Computed values

Formula & Symmetry & Method & Result \\
\hline
SiOF2 & #52 & r2SCAN+rVV10 & Si–F nearest-neighbor distance 1.57 Å; Si–O nearest-neighbor distance 1.61 Å \\
PtAuSb4 (platinum gold antimonide) & #14 & r²SCAN & Pt–Sb nearest-neighbor distance 2.69 Å; Au–Sb nearest-neighbor distance 2.77 Å \\
FeGeAsO & #129 & r2SCAN+rVV10 & Fe–O nearest-neighbor distance 2.06 Å; Ge–As nearest-neighbor distance 2.54 Å \\
Ca4MnN4 & Pnma & r²SCAN & Mn–N nearest-neighbor distance 1.66 Å; Ca–N nearest-neighbor distance 2.27 Å \\
Sr3Pt2Ge4 & C2/m & r²SCAN & Pt–Ge nearest-neighbor distance 2.42 Å; Sr–Ge nearest-neighbor distance 3.34 Å \\
Cr23C6-type Co23B6 & - & r²SCAN & Co–B nearest-neighbor distance 2.07 Å; shortest Co–Co bond length 2.33 Å \\
PaNp2S3 (protactinium neptunium sulfide) & #12 & r²SCAN & Pa–S nearest-neighbor distance 2.77 Å; Np–S nearest-neighbor distance 2.79 Å \\
Zr3Pt3Sb4 (zirconium platinum antimonide) & #220 & r²SCAN & Pt–Sb nearest-neighbor distance 2.67 Å; Zr–Pt nearest-neighbor distance 2.89 Å \\
Sm-Cu-Al compound SmCuAl & #189 & r²SCAN & Cu–Al nearest-neighbor distance 2.60 Å; Sm–Cu nearest-neighbor distance 2.95 Å \\
Sr2MnPtO6 & I4/m & r2SCAN+U & Mn–O nearest-neighbor distance 1.91 Å; Pt–O nearest-neighbor distance 2.00 Å; Sr–O nearest-neighbor distance 2.53 Å \\
TaPCl10 & #2 & r2SCAN+rVV10 & P–Cl nearest-neighbor distance 1.94 Å; Ta–Cl nearest-neighbor distance 2.35 Å \\
Ba-Ni-Sn compound BaNi5Sn2 & #71 & r²SCAN & shortest Ni–Ni bond length 2.33 Å; Ni–Sn nearest-neighbor distance 2.49 Å; Ba–Ni nearest-neighbor distance 3.18 Å \\